Calculated properties

At the DFT-PBEsol level, indium at the gallium position (In_Ga) in GaRh2LaGe (No. 107) (sublattice concentration 1/5) shows a substitutional energy of 1.0 eV.
According to DFT (LDA), orthorhombic nickel diselenide (remark: doubtful: it includes the strain energy of another functional's geometry) has an enthalpy of formation of -0.2 eV atom⁻¹. Measurements on NiSe2 (Pa-3) find a formation enthalpy of -26 kcal/mol (298 K).
According to HISS, Ga substituting for In in chalcopyrite CuInS2 (I-42d) (25% Ga) has a calculated largest Eg near the Fermi energy of 2.134 eV and a calculated HOMO-LUMO gap of 2.134 eV. In the lab, undoped CuInS2 (tetragonal, I-42d) shows a band gap of 1.5 eV (direct).
At the rev-vdW-DF2 level, WHfSi (No. 62) shows an average DOS within approximately ±0.4 eV of the Fermi level of 0.398 states/eV per atom.
At the DFT-PBEsol level, In substituting for Hf in cotunnite HfO2 (Pnma) (1 in 8) (remark: doubtful) shows a total spin magnetic moment of the cell of 0.475 Bohr magnetons and a highest spin magnetic moment among all atomic sites of 0.045 Bohr magnetons.
According to MS1, the (110) surface of La2AuP2O (C2/m) (11.9 Å film) has an IP of 2.8 eV.
At the optPBE-vdW level, the Bi2PtSr6 (10-10) surface (No. 189) (22.9 Å thick film) shows an average DOS within approximately ±0.2 eV of the Fermi level of 0.728 states/eV per atom.
At the DFT-r2SCAN level, SnGe6STe6 (No. 8) shows a calculated largest Eg near the Fermi energy of 0.542 eV and a calculated HOMO-LUMO gap of 0.542 eV.
According to DFT-PBEsol, HgMgS2 (No. 26) has a speed of sound (shear waves, polycrystal) of 1.805 km s⁻¹ and a Debye temperature from elastic constants of 210.3 K.
According to SevenNet-l3i5+D3(BJ) (machine-learned potential), SrCa2Mg3O6 (C2/m) has a mean atomic volume of 12 Å3/atom.
According to DFT-r2SCAN, a neutral cadmium-on-tellurium antisite defect (Cd_Te) (site 5 of 5) in Zn3Cd3SeTe5 (No. 156) (36-site supercell) has a calculated largest Eg near the Fermi energy of 0.466 eV and a calculated HOMO-LUMO gap of 0.466 eV.
According to DFT-HSE06, scandium at the tungsten position (Sc_W) in Ti2WO6 (No. 21) (sublattice concentration 1/4) (remark: doubtful: it includes the strain energy of another functional's geometry) has a substitutional energy of -7.0 eV.